{"formula": "amorphous ternary oxide containing indium and gallium in a mole ratio of 1 to 2", "case": "Ga atom (with a share of the trapped electrons; neighbours O at 1.87, 1.87 and 1.89 Å; nearest metal In at 2.49 Å; 1.61 Å from the defect) at an O vacancy (charge 0; the missing O was bonded to 1 In and 2 Ga; nearest metals Ga at 1.6 Å, Ga at 1.8 Å, In at 2.2 Å, Ga at 3.2 Å and Ga at 3.5 Å)", "xc": "r2SCAN", "remark": "not checked against measurements; a learned potential made the glass; with the core hole its sign may differ", "initial-state Ga 1s binding-energy shift (relative to its element's mean in the defect-free film) [eV]": 0.39, "initial-state Ga 1s binding-energy shift (relative to the same atom without the defect) [eV]": 0.35}
{"formula": "cyclo[C(C(CH₂)₂)CCHC(CH₃)CHCH]* → cyclo[C(C(CH)(CH₂))CCHC(CH₃)CHCH]* + H* on Ru(101̄5)", "xc": "harmonic transition-state theory on optB88-vdW//rev-vdW-DF2", "remark": "the same calculation in rev-vdW-DF2 missed its lab check on barriers", "log10 of the forward rate constant in s⁻¹ (200 °C)": 9.2, "log10 of the forward rate constant in s⁻¹ (300 °C)": 10.0, "log10 of the forward rate constant in s⁻¹ (400 °C)": 10.5, "log10 of the backward rate constant in s⁻¹ (300 °C, per site at unit coverages)": 5.7}
{"formula": "the gas-phase dissociative ionization e⁻ + Ir(O)H2 → IrH2 + O⁺ + 2 e⁻", "xc": "CCSD(T)//ωB97X-D3(BJ)", "remark": "not checked against measurements; some of this molecule's thresholds have a large triples correction", "thermochemical threshold energy at 0 K [eV]": 18.01}
{"formula": "bare CoSi2(111), ending in a Si-Co-Si trilayer", "case": "surface Co atom (bonded to 7 Si, and to Si of the adsorbate; 0.5 Å below the adsorbate-free surface's top heavy atom) beside reacted SiH2Cl2 (split into ClH2Si (on Co and Si) and Cl (on Co and Si)), coverage 0.91 per nm²", "xc": "r2SCAN ΔSCF on r2SCAN+rVV10 geometries", "remark": "its lab check passed, but had no case like this; other products may be lower", "core-level Co 2p3/2 binding-energy shift (relative to the substrate's own line) [eV]": 0.35, "initial-state part of the Co 2p3/2 shift (relative to the substrate's own line) [eV]": 0.38, "final-state (screening) part of the Co 2p3/2 shift (relative to the substrate's own line) [eV]": -0.03}
{"formula": "cyclo-CH₂CH₂CH₂CH₂CH₂CH₂CHCH adsorption structure on Cu(111)", "xc": "optB88-vdW//rev-vdW-DF2", "remark": "the same calculation in rev-vdW-DF2 missed its lab check on binding energies", "harmonic free energy of adsorption at 10 Pa (200 °C) [eV]": 0.40, "harmonic free energy of adsorption at 10 Pa (300 °C) [eV]": 0.67, "harmonic free energy of adsorption at 10 Pa (400 °C) [eV]": 0.93}
{"formula": "gas-phase dissociative ionization e⁻ + AlH2(NEtMe) → AlH2⁺ + NEtMe + 2 e⁻", "xc": "B2GP-PLYP-D3(BJ)//ωB97X-D3(BJ)", "remark": "not checked against measurements", "thermochemical threshold energy at 0 K [eV]": 11.10}
{"formula": "amorphous InGaZnO4 (cooled at 3 K/ps)", "xc": "HSE06", "remark": "a learned potential made the glass", "share of the highest filled state on In [%]": 2, "share of the highest filled state on Ga [%]": 1, "share of the highest filled state on Zn [%]": 12, "share of the highest filled state on O [%]": 85}
{"formula": "perovskite SrTiO3 with 2 Er for Ti and 1 O vacancy in 4 formula units", "case": "lowest arrangement found, stress-free, space group Pm, pseudocubic axes a ≤ b ≤ c, single domain at 0 K and fixed strain", "xc": "LDA", "remark": "the same calculation in r2SCAN+rVV10 missed its lab check; omits the quantum motion that keeps real SrTiO3 non-polar", "lowest principal static permittivity": 16.5, "middle principal static permittivity": 19.2, "highest principal static permittivity": 26.3}
{"formula": "the reaction cyclo[C(CH2CH3)(O)CHCHCHCH]* → cyclo[C(CH2CH3)(O)CHCCHCH]* + H* on Rh(211)", "xc": "harmonic transition-state theory on optB88-vdW//rev-vdW-DF2", "remark": "the same calculation in rev-vdW-DF2 missed its lab check on barriers", "log10 of the forward rate constant in s⁻¹ (200 °C)": 4.6, "log10 of the forward rate constant in s⁻¹ (300 °C)": 6.1, "log10 of the forward rate constant in s⁻¹ (400 °C)": 7.2, "log10 of the backward rate constant in s⁻¹ (300 °C, per site at unit coverages)": 7.3}
{"formula": "perovskite-type SrTiO₃ in which calcium replaces 4 of the strontium atoms in 8 formula units", "case": "single SQS, (001) film under +1% biaxial strain, space group Pm, pseudocubic axes a ≤ b", "xc": "LDA", "remark": "the same calculation in r2SCAN+rVV10 missed its lab check; the perovskite cell's tilts and polarity may come from its cation order; for one orientation of the dopants; the cell is polar, so this may be a frozen ferroelectric's response; r2SCAN+rVV10 missed a lab check of how strain shifts anatase's soft mode; omits the quantum motion that keeps real SrTiO3 non-polar", "soft-mode frequency along a [cm-1]": 129, "soft-mode frequency along b [cm-1]": 61, "soft-mode frequency along c [cm-1]": 103, "soft-mode share of the ionic permittivity along a": 0.12, "soft-mode share of the ionic permittivity along b": 0.59, "soft-mode share of the ionic permittivity along c": 0.24}
{"formula": "bare W(110)", "case": "reaction C2H5S* → C2H5* + S* at a full inhibitor layer of ethanethiol (bound by EtSH → C2H5S* + ½ H2; 6.1 per nm²), 1.48 nm² cell", "xc": "r2SCAN+rVV10", "remark": "this method missed its lab check on layers' densities and losses; other bonds change too; the products may lie far above their lowest places", "reaction energy (to the adsorbed products) [eV]": -0.42}
{"formula": "rearranged OH-bearing amorphous SiO₂ surface at an adsorbed HCl coverage of 1.4 nm⁻²", "case": "removal of one surface atom as H2O(g), surface area of 1.45 nm² per cell", "xc": "RPBE//r2SCAN+rVV10", "remark": "not checked against measurements; a rebuilt layer, which a real surface needn't reach; an upper bound; one patch of a glass that a learned potential made", "removal energy (at the easiest site found, with any ligands taken from the surface) [eV]": 0.33}